Compound; Space group; Case; Theory; Remark; Surface energy [J/m²]
tetragonal ZrGaSe; #129; (100) surface, 3.7 Å thick film; DFT-LDA; doubtful: it includes the strain energy of another functional's geometry; 1.0